MACE-MPA-0 (machine-learned potential) predicts that CoCu<sub>2</sub>Mo (P4/mmm) (remark: without LO-TO splitting) has a highest zone-center phonon frequency of 238 cm⁻¹.